DFT results

tetragonal Hg3SnSe4 in I-42m, No. 121, (100) slab, 6.3 Å film; WC; IP 5.2 eV
tetragonal Hg3Cd5Te8 in P-4, No. 81; r2SCAN; formation energy -0.4 eV per atom